Crystal; Symmetry; Case; Theory; Result
BiAu₄In₂Sb; Amm2, orthorhombic; -; HSE06; calculated band gap 0.00 eV
AlAg₂Ti₃; P4/mmm, tetragonal; -; PET-OMat-S (machine-learned potential); formation energy -0.10 eV/atom
Ti2WAl2; C2/m; at 10 GPa; r2SCAN; "longest distance from Ti to its first shell of neighbours 3.271 Å; change in volume -5.934 %"
TiCdRb₂O₄; I4̄, tetragonal; -; r2SCAN+D3(BJ); static dielectric constant 11.5
K2NiF4-type Ca₂GeO₄; I4/mmm, tetragonal; ε_[110] = +0.5%, uniaxial; vdW-DF-cx; calculated band gap 2.73 eV
Sn₂ZnMgSb₄; I4̄, tetragonal; -; SG4; formation energy -0.01 eV/atom
Pt₄WMoSi₆; Pm, monoclinic; (001)-plane biaxial strain: -3%; OFR2; calculated band gap 0.00 eV
MnCr₂; C2/m, monoclinic; (010)-plane biaxial strain: +3%; r2SCAN; "density of states within about 0.2 eV of the Fermi level 1.207 states/eV per atom; energy relative to the unstrained cell 33.72 meV/atom; mean in-plane stress, positive in tension 15.42 GPa"